WHfS2Te2 (P-6m2) by GGA-PBE -> density of states within about 0.4 eV of the Fermi level 0.466 states/eV per atom
MoS4W, vanadium replacing molybdenum in a sheet, 25% V-doped, at an in-plane biaxial strain of +2% by PBEsol+U -> work function 5.76 eV
GaGe8Si3 (P1), intermediate pair configuration by PW91 (remark: doubtful: it includes the strain energy of another functional's geometry) -> interaction energy of the pair (negative for attraction) 0.015 eV
SnGeSSe (P21/m), sheet, 1 layer by rev-vdW-DF2 -> mean distance to the nearest neighbour 2.549 Å, height between the outermost atoms 8.193 Å, lattice constant a 3.985 Å, lattice constant b 4.308 Å
O3SeSn2 (R-3m), arsenic replacing selenium, 1 of 4 replaced by r2SCAN meta-GGA -> lattice constant a 6.920 Å, lattice constant c 15.01 Å, mean distance from the doped site to its 3 nearest neighbours 2.631 Å, change in volume per atom 1.078 %
(1 0 0)-oriented AlInP2 surface (P-4m2), 10.0 Å slab by GGA-PBEsol -> surface energy 0.83 J/m²
(11-20)-oriented WC-type NV surface, 6.9 Å slab by GGA-PBEsol -> density of states within about 0.2 eV of the Fermi level 0.701 states/eV per atom
Al3P4Y (Cm) by MACE-MPA-0 (machine-learned potential) -> volume 22.9 Å³ per atom
CMg2OSr, (11-20) surface slab, film thickness ~8 Å, plane indexed on the ordered lattice, Pb replacing the outermost Sr atoms by GGA-PBEsol -> electron affinity 3.40 eV
(1 0 0)-oriented CuSi2Zr surface (P4/nmm), 7.3 Å slab by r2SCAN meta-GGA (remark: doubtful: it includes the strain energy of another functional's geometry) -> surface energy 2.00 J/m²
NiO (R-3m), neutral interstitial fluorine atom, Ni-rich limit, 28-atom supercell by PW91 (remark: doubtful: it includes the strain energy of another functional's geometry) -> defect formation energy 2.27 eV
Cu4Ga3InO8 (P2/m), neutral vacancy on the copper sublattice (site 1 of 2), 32-atom supercell, referenced to the pure elements by PET-OMat-S (machine-learned potential) -> defect formation energy 0.88 eV